r²SCAN predicts that Sc8SiAs3Te4 [R-3m, No. 166] has a shear modulus of elasticity of 51.1 GPa, a Young's modulus of 126 GPa, a Poisson's ratio σ of 0.23, a mass density of 5.08 g/cc, a bulk modulus B of 77.1 GPa and an AU of 0.42.
r²SCAN gives Ag4AuZn5 [P4/mmm] a shear modulus of elasticity of 22.8 GPa, a Young's modulus of 64.1 GPa, a Poisson's ratio σ of 0.41, a mass density of 10.2 g/cc, a bulk modulus B of 113 GPa and an AU of 24.
In experiments on La2GeS5 (P21/c), the density is 4.55 g/cm³ (monoclinic, La2GeS5 type, X-ray density). r2SCAN+rVV10 gives La2GeS5 [P21/c, No. 14] a shear modulus of elasticity of 24.1 GPa, a Young's modulus of 63.8 GPa, a Poisson's ratio σ of 0.32, a mass density of 4.14 g/cc, a bulk modulus B of 60.2 GPa and an AU of 0.42.
r²SCAN gives BaPtCd2 [Cmcm] a shear modulus of elasticity of 21.3 GPa, a Young's modulus of 55.0 GPa, a Poisson's ratio σ of 0.29, a mass density of 8.85 g/cc, a bulk modulus B of 42.1 GPa and an AU of 0.89.
r2SCAN+U predicts that Ca3Fe2Se6O18 [R-3c, No. 167] has a shear modulus of elasticity of 30.7 GPa, a Young's modulus of 78.1 GPa, a Poisson's ratio σ of 0.27, a mass density of 4.00 g/cc, a bulk modulus B of 54.1 GPa and an AU of 0.83.
r2SCAN+U gives V6CuO15 [P1, No. 1] a shear modulus of elasticity of 34.5 GPa, a Young's modulus of 87.3 GPa, a Poisson's ratio σ of 0.26, a mass density of 3.80 g/cc, a bulk modulus B of 38.7 GPa and an AU of 4.1.
r²SCAN gives Sm3BO3S3 [P-1, No. 2] a shear modulus of elasticity of 47.8 GPa, a Young's modulus of 123 GPa, a Poisson's ratio σ of 0.29, a mass density of 5.79 g/cc, a bulk modulus B of 97.8 GPa and an AU of 0.16.
r²SCAN predicts that V2PdBaO8 [P-3, No. 147] has a shear modulus of elasticity of 33.4 GPa, a Young's modulus of 80.0 GPa, a Poisson's ratio σ of 0.20, a mass density of 4.62 g/cc, a bulk modulus B of 43.4 GPa and an AU of 0.60.
r2SCAN+rVV10 gives YbPo [Fm-3m] a shear modulus of elasticity of 27.5 GPa, a Young's modulus of 66.9 GPa, a Poisson's ratio σ of 0.22, a mass density of 9.65 g/cc, a bulk modulus B of 39.4 GPa and an AU of 1.2.
r²SCAN predicts that In2Zn2O5 [R3m, No. 160] has a shear modulus of elasticity of 47.7 GPa, a Young's modulus of 130 GPa, a Poisson's ratio σ of 0.36, a mass density of 6.30 g/cc, a bulk modulus B of 153 GPa and an AU of 0.38.
r2SCAN+rVV10 predicts that AuK2P [Cmcm, No. 63] has a shear modulus of elasticity of 13.1 GPa, a Young's modulus of 34.0 GPa, a Poisson's ratio σ of 0.30, a mass density of 4.67 g/cc, a bulk modulus B of 26.5 GPa and an AU of 1.7.
r2SCAN+rVV10 predicts that Ba5Te4S [Immm] has a shear modulus of elasticity of 19.8 GPa, a Young's modulus of 49.7 GPa, a Poisson's ratio σ of 0.26, a mass density of 4.98 g/cc, a bulk modulus B of 34.2 GPa and an AU of 1.4.
r²SCAN predicts that LaFe3Al9 [C2/m] has a shear modulus of elasticity of 78.3 GPa, a Young's modulus of 188 GPa, a Poisson's ratio σ of 0.20, a mass density of 4.49 g/cc, a bulk modulus B of 104 GPa and an AU of 0.17.
r²SCAN gives Th2Zn17-type Zn17Sm2 a shear modulus of elasticity of 64.0 GPa, a Young's modulus of 156 GPa, a Poisson's ratio σ of 0.22, a mass density of 7.88 g/cc, a bulk modulus B of 94.1 GPa and an AU of 0.03.
r²SCAN gives Zn17MgLa [R3m, No. 160] a shear modulus of elasticity of 44.1 GPa, a Young's modulus of 112 GPa, a Poisson's ratio σ of 0.27, a mass density of 7.04 g/cc, a bulk modulus B of 82.0 GPa and an AU of 0.02.
r²SCAN predicts that IrRh2V3 [Cmmm, No. 65] has a shear modulus of elasticity of 110 GPa, a Young's modulus of 286 GPa, a Poisson's ratio σ of 0.30, a mass density of 11.2 g/cc, a bulk modulus B of 232 GPa and an AU of 0.90.
r²SCAN gives Ca2SrSi6 [C2/m, No. 12] a shear modulus of elasticity of 38.9 GPa, a Young's modulus of 97.0 GPa, a Poisson's ratio σ of 0.25, a mass density of 2.80 g/cc, a bulk modulus B of 59.9 GPa and an AU of 1.5.
r²SCAN gives ZnPt3La2Si4 [P-4m2, No. 115] a shear modulus of elasticity of 64.0 GPa, a Young's modulus of 167 GPa, a Poisson's ratio σ of 0.30, a mass density of 9.44 g/cc, a bulk modulus B of 139 GPa and an AU of 0.28.
r²SCAN gives Au6MnMg [C2/m, No. 12] a shear modulus of elasticity of 31.6 GPa, a Young's modulus of 87.8 GPa, a Poisson's ratio σ of 0.39, a mass density of 15.3 g/cc, a bulk modulus B of 132 GPa and an AU of 0.65.
r²SCAN gives Al4Au4La3 [Immm, No. 71] a shear modulus of elasticity of 31.4 GPa, a Young's modulus of 84.3 GPa, a Poisson's ratio σ of 0.34, a mass density of 8.61 g/cc, a bulk modulus B of 88.2 GPa and an AU of 0.13.
r²SCAN predicts that GaPOSe3 [P1, No. 1] has a shear modulus of elasticity of 16.9 GPa, a Young's modulus of 41.2 GPa, a Poisson's ratio σ of 0.22, a mass density of 4.02 g/cc, a bulk modulus B of 22.0 GPa and an AU of 2.3.
In the lab, SnAu2K2S4 (P-1) shows a density of 4.941 g/cm³ (triclinic, X-ray density). r2SCAN+rVV10 predicts that SnAu2K2S4 [P-1, No. 2] has a shear modulus of elasticity of 9.6 GPa, a Young's modulus of 25.3 GPa, a Poisson's ratio σ of 0.32, a mass density of 5.03 g/cc, a bulk modulus B of 22.8 GPa and an AU of 1.4.
r²SCAN predicts that CaIrF6 [R-3] has a shear modulus of elasticity of 12.4 GPa, a Young's modulus of 29.0 GPa, a Poisson's ratio σ of 0.17, a mass density of 4.81 g/cc, a bulk modulus B of 11.8 GPa and an AU of 7.5.
Experimentally, FeAsTe (P21/c) has a density of 7.98 g/cm³ (arsenopyrite type, 298 K, X-ray density). r²SCAN gives FeAsTe [P21/c, No. 14] a shear modulus of elasticity of 99.1 GPa, a Young's modulus of 232 GPa, a Poisson's ratio σ of 0.17, a mass density of 7.98 g/cc, a bulk modulus B of 117 GPa and an AU of 0.25.